Simulation summary

Cs₂AlH₄F in P4/mmm, #123; HSE06+BSE; lowest direct exciton binding energy 1.026 eV